We ran ωB97M-V//ωB97X-D3(BJ) on the gas-phase dissociative ionization e⁻ + Hf(OMe)3(OSiMe3) → Hf(OMe)3 + OSiMe3⁺ (rearranged) + 2 e⁻ (remark: not checked against measurements) and found that its thermochemical threshold E$_{th}$(0 K) is 11.94 eV.